Q: What does r2SCAN give for Si replacing Ge (SiGe) in Ca$_{3}$PdAl$_{3}$Ge$_{2}$ in #157 (1 in 6)?
A: The lattice constant a is 6.938 Å, the lattice constant c is 4.390 Å, the mean distance from the doped site to its 9 nearest neighbours is 2.912 Å and the change in volume per atom is -0.273 %.

Q: What does r2SCAN give for Be replacing Mg (BeMg) in post-perovskite magnesium metagermanate (1 in 6)?
A: The lattice constant a is 2.794 Å, the lattice constant b is 9.371 Å, the lattice constant c is 7.018 Å, the mean distance from the doped site to its 8 nearest neighbours is 2.200 Å and the change in volume per atom is 0.994 %.

Q: What does r2SCAN give for WPt$_{6}$Cu$_{5}$ in #65?
A: The lattice constant a is 3.915 Å, the lattice constant b is 11.75 Å, the lattice constant c is 7.231 Å, the density is 16.70 g/cm³, the mean distance to the nearest neighbour is 2.655 Å and the mean distance from Pt to its 12 nearest neighbours is 2.699 Å.

Task: estimate the r2SCAN result for Cd replacing Ga (CdGa) (4-fold site) in MgZnGa$_{4}$O$_{8}$ in #12 (1 in 8).
Answer: lattice constant a 10.31 Å, lattice constant b 5.939 Å, lattice constant c 5.883 Å, mean distance from the doped site to its 4 nearest neighbours 2.100 Å and change in volume per atom 3.490 %

Task: estimate the r2SCAN result for B replacing C (BC) (next to 2 Sc and 4 Ta) in ScTaC$_{2}$ in #59 (25% B).
Answer: lattice constant a 3.224 Å, lattice constant b 4.571 Å, lattice constant c 6.550 Å, mean distance from the doped site to its 6 nearest neighbours 2.323 Å and change in volume per atom 2.774 %

Task: estimate the r2SCAN result for Sb replacing Se (SbSe) (site 1 of 2) in La$_{5}$AgSe$_{8}$ in #82 (1 in 16).
Answer: lattice constant a 9.060 Å, lattice constant c 9.238 Å, mean distance from the doped site to its 9 nearest neighbours 3.321 Å and change in volume per atom 1.421 %

Task: estimate the r2SCAN result for Al replacing Ir (AlIr) in A15 Cr$_{3}$Ir (1 in 8).
Answer: lattice constant a 4.606 Å, mean distance from the doped site to its 12 nearest neighbours 2.553 Å and change in volume per atom -0.335 %

Task: estimate the r2SCAN result for Lu$_{2}$Ni$_{2}$In in #127.
Answer: lattice constant a 7.259 Å, lattice constant c 3.522 Å, density 10.42 g/cm³, mean distance to the nearest neighbour 2.662 Å and shortest distance between two atoms 2.452 Å